{"formula": "BeZnS2", "sg": "Pna21", "case": "(100) surface, 15.5 Å film", "xc": "DFT-LDA", "IP [eV]": 6.4}
{"formula": "LiCl", "sg": "F-43m", "case": "(110) surface, 11.5 Å film", "xc": "GGA-PBEsol", "IP [eV]": 7.6}
{"formula": "Mn2ZrWO8", "sg": "Cmmm", "case": "(010) surface, 10.5 Å film", "xc": "r²SCAN+rVV10", "remark": "not the ground state", "IP [eV]": 6.2}
{"formula": "astatine", "sg": "No. 64", "case": "2D form, 2-layer slab", "xc": "PBEsol+D3(BJ)", "IP [eV]": 5.7}